formula & functional & result \\
\hline
P6$_{3}$/mmc InGaO$_{3}$(0001)/P4$_{2}$/mnm tin dioxide (101) heterojunction, coincidence cell 2 & r²SCAN+rVV10 with HSE06 band edges & hole barrier from InGaO$_{3}$ into SnO$_{2}$ -0.125 eV; electron barrier from SnO$_{2}$ into InGaO$_{3}$ 0.319 eV \\
F-43m ZnS(110) on Pa-3 ZnSe2(110) & r²SCAN+rVV10 with HSE06 band edges & hole barrier from ZnS into ZnSe$_{2}$ -1.37 eV; electron barrier from ZnSe$_{2}$ into ZnS 0.383 eV \\
Fm-3m Li2O(111) on Imma NiFe2O4(011) [spinel (111)] & r²SCAN+rVV10 with HSE06 band edges & hole barrier from Li$_{2}$O into NiFe$_{2}$O$_{4}$ -0.490 eV; electron barrier from NiFe$_{2}$O$_{4}$ into Li$_{2}$O 3.66 eV \\
Fddd scandium(III) selenide (001)/Fm$\bar{3}$m calcium telluride (100) heterojunction & r²SCAN+rVV10 with HSE06 band edges & hole barrier from Sc$_{2}$Se$_{3}$ into CaTe -0.00699 eV; electron barrier from CaTe into Sc$_{2}$Se$_{3}$ -0.782 eV \\